When Sn on Ga's site with added H near the interface of amorphous Al2O3 on β-Ga2O3(-201) (7.0 Å into the β-Ga2O3 from interface 1) is calculated with DFT-HSE06 (remark: one site in one model; its depth differs with its charge; not checked against measurements), the passivation reaction energy (negative if exothermic) exchanging atoms with H2 molecules (Fermi level at mid-gap of β-Ga2O3) is -0.48 eV.
We ran DFT-r2SCAN on a V_Si-4H complex near the Si$_4$O$_5$N$_2$/Si(001) interface (1.0 Å into the Si from interface 1) (remark: one site in one model; not checked against measurements) and found that its passivation reaction energy (negative if exothermic) exchanging atoms with H2 molecules (Fermi level at mid-gap of Si) is -2.46 eV.
We ran HISS on O vacancy with added H near the amorphous HfO$_2$/amorphous Al$_2$O$_3$ interface (5.5 Å into the amorphous HfO2 from interface 1) (remark: one site in one model; a lower structure may be missing; the passivant doesn't stay bonded at the defect; includes a wider rearrangement of the stack; an unsure charge correction; not checked against measurements) and found that its passivation reaction energy (negative if exothermic) exchanging atoms with H2 molecules (Fermi level at mid-gap of amorphous HfO2) is -0.64 eV.
We ran HISS on near-interfacial V_O defect containing 2 added H atoms, a-HfO$_2$ on a-SiO$_2$ (5.5 Å into the amorphous HfO2 from interface 1) (remark: one site in one model; a lower structure may be missing; the passivant doesn't stay bonded at the defect; not checked against measurements) and found that its passivation reaction energy (negative if exothermic) exchanging atoms with H2 molecules (Fermi level at mid-gap of amorphous HfO2) is -1.80 eV.